Computed values

We ran HSE06 on r2SCAN geometries on an O atom (bonded to 2 In and 1 Ga; 3.78 Å from the defect) at interstitial H (charge +1; as a hydroxyl; nearest metals Ga at 2.4 Å, In at 2.4 Å, Zn at 2.5 Å, Ga at 2.6 Å and Ga at 2.9 Å) in amorphous mixed oxide of indium, gallium and zinc in the atomic proportions 2:3:1 (remark: such values missed their lab check; a learned potential made the glass; the sign means little, as η is near 1) and found that its ¹⁷O QCC (C_Q) is 4.41 MHz. We ran LDA on scandium-doped wurtzite GaN (16.7% of cation sites) ((0001) growth plane, -2% biaxial strain, disorder represented by a single quasi-random Ga40Sc8N48 supercell) (remark: the same calculation in r2SCAN+rVV10 missed its lab check) and found that its optical dielectric constant normal to the c-axis is 5.83 and its high-frequency relative permittivity ε_∞ along c is 6.10. When a beryllium-for-indium substitution in c-indium sesquioxide (In site with C2 symmetry, -1 charge state, Be off-center, free-carrier scattering neglected, defect concentration 1×10²⁰ cm⁻³) is calculated with r2SCAN + T-matrix and Boltzmann transport (remark: this method missed its lab check on dopants that give free carriers; the defect's scattering is probably a little low), the average phonon-defect scattering rate at 0.5 THz due to force-constant changes only is 0.042 ns⁻¹, the average phonon-defect scattering rate at 1 THz due to force-constant changes only is 0.75 ns⁻¹, the average phonon-defect scattering rate at 1.5 THz due to force-constant changes only is 5.0 ns⁻¹, the average phonon-defect scattering rate at 2 THz due to force-constant changes only is 24 ns⁻¹, the average phonon-defect scattering rate at 3 THz due to force-constant changes only is 83 ns⁻¹ and the average phonon-defect scattering rate at 4 THz due to force-constant changes only is 94 ns⁻¹. When SiCl3F* → SiCl2F* + Cl* on Ru/Si-terminated RuSi(110) with the CsCl structure is calculated with rev-vdW-DF2 (remark: this method missed its lab check; DFT didn't follow the whole path), the forward activation barrier from the adsorbed reactant is 0.61 eV and the energy of the activated complex relative to the reactant in the gas phase is 0.21 eV. When gaseous Ru(Me-amd)2⁺ (doublet, cation of: bis(N,N'-dimethylacetamidinato)ruthenium) is calculated with ωB97X-D3(BJ) (remark: a ground state's spin is unsure), the minimum center–ligand bond length r(Ru–N) is 1.892 Å, the maximum centre-to-ligand Ru–N distance is 2.094 Å, the minimum bond angle θ(N–Ru–N) is 65 degrees and the max. bond angle N-Ru-N is 170 degrees. When an ordered monolayer of the sulfonic acid C8H18O3S (R-SO3H → RSO3* + H*, R = octyl, H* on a surface anion) on pristine anatase TiO2(101) (2.58 molecules per square nanometre, with 1 in the computational cell) is calculated with rev-vdW-DF2 (remark: this kind of calculation missed its lab check; such tilts were far too large), the chain tilt θ_t away from the perpendicular to the surface is 62 degrees. We ran transition-state theory on HSE06-D3(BJ)//r2SCAN+rVV10 on tricarbonyl(trimethylenemethane)ruthenium adsorbed on a full inhibitor layer of butylphosphonic acid (bound by BuPO3H2 + OH* → PC4H10O3* + H2O; 5.4 per nm²), less one molecule per cell, on amorphous Al2O3 with 7.2 OH per nm² (1.11 nm² cell, gas at 10 Pa) (remark: not checked against measurements; one patch of a glass that a learned potential made; the reference layer relaxed to a lower form; the slab has a lower form; with estimated vibrations) and found that its log10(equilibrium coverage) of the molecularly adsorbed species at 250 °C, as a fraction of sites and with reactions neglected is -8.9. We ran HSE06 ΔSCF on r2SCAN geometries on lithium on a lattice site in cubic diamond (carbon) (charge -3, atom: C with 3 C at 1.48 Å and 1 Li at 1.73 Å, 1.7 Å from the defect) (remark: such values missed their lab check) and found that its C 1s binding energy shift with respect to the pristine bulk is -6.01 eV. When the reaction O-H* + Ru(EtCp)2 → O-Ru(EtCp)* + EtCpH (Ru(EtCp)2 = bis(ethylcyclopentadienyl)ruthenium) at a full inhibitor layer of (dimethylamino)trimethylsilane (bound by SiMe3(NMe2) + H* → SiC3H9* + C2H7N; 2.5 per nm²), less one molecule per cell, on amorphous HfO2 with 6.7 OH per nm² (1.19 nm² cell, gas at 10 Pa) is calculated with transition-state theory on ωB97M-V//r2SCAN+rVV10 (remark: not checked against measurements; from a constrained structure, not a true saddle; one patch of a glass that a learned potential made; with estimated vibrations), the Arrhenius activation energy of the surface reaction starting from the adsorbed state at 250 °C is 2.70 eV, the log10(k/s⁻¹) from the adsorbed state at 250 °C is -13.5, the log k_b (base 10, backward reaction, s⁻¹) at 250 °C is 8.2 and the log10 of the reaction probability per impingement at T = 250 °C is -21.1. When Pca2_1 ZrO2:Si with 3.12% Si on the cation sublattice and 1.56% uncompensated O vacancies on the O sublattice (unstressed, one Zr31SiO63 SQS, uniform polarization inversion, polar → tetragonal → reversed polar) is calculated with r2SCAN+rVV10 (remark: not checked against measurements), the activation barrier for ferroelectric switching is 22.8 meV per formula unit, the energy of the polarization-reversed state with respect to the starting state, for a fixed dopant arrangement is 13.2 meV per formula unit and the switched charge density along c divided by two (P_s) is 49.6 μC/cm2. We ran optB88-vdW//rev-vdW-DF2 on SiCl4 on the (211) surface of rhodium (remark: the same calculation in rev-vdW-DF2 missed its lab check) and found that its adsorption energy (negative values indicate binding) is -0.92 eV and its formation energy relative to HCl(g), SiH4(g) and H2(g) is -4.17 eV. When Ti2P (P-62m) (relaxed using the r2SCAN functional) is calculated with LAK + Boltzmann transport with a constant relaxation time (remark: the same calculation in r2SCAN missed its lab check on Hall coefficients for a constant mean free path), the ordinary low-field Hall coefficient R_H for B ∥ a at 295 K (negative for electrons) is -0.305 ×10⁻¹⁰ m³/C, the low-field ordinary Hall coeff. (295 K, B ∥ c, n-type negative) is -2.20 ×10⁻¹⁰ m³/C and the ordinary R_H at 295 K (low-field limit, directional average, negative if electron-like) is -0.936 ×10⁻¹⁰ m³/C. When the gas-phase reaction TiF(NMe2)3 → Ti(NMe2)3 + F is calculated with r2SCAN-D4//PBE0-D3(BJ), the bond dissociation enthalpy, ΔH_298 is 631.8 kJ/mol. When one Co atom on a free-standing trigonal-prismatic (1H) MoSe2 monolayer with two adjacent Se top-bottom pairs missing (adatom binding site, substrate supercell of 77 atoms) is calculated with HSE06+rVV10 on r2SCAN+rVV10 geometries (remark: the spin state depends on the k-mesh), the highest occupied molecular orbital (HOMO) energy with respect to the vacuum on the atom's side of the sheet is -5.37 eV and the E_LUMO vs. vacuum level on the side with the atom is -4.53 eV. We ran HSE06 on interstitial H in amorphous In-Ga-Zn oxide (In:Ga:Zn = 4:1:1) (174-atom sample no. 2, Fermi level at the conduction band minimum, against ½H2) (remark: a learned potential made the glass; not checked against measurements; includes a lasting rearrangement of the glass) and found that its energy of formation at the most favourable site as a hydroxyl group with two neighbouring trapped electrons (charge -1) is 0.34 eV. When an O atom (bonded to 4 Zn at 1.93 to 2.04 Å) in amorphous In-Ga-Zn oxide (In:Ga:Zn = 1:1:4) (defect-free, quenched sample 4) is calculated with LAK on r2SCAN geometries (remark: such values missed their lab check; a learned potential made the glass; the sign means little, as η is near 1), the ¹⁷O QCC (C_Q) is -1.88 MHz.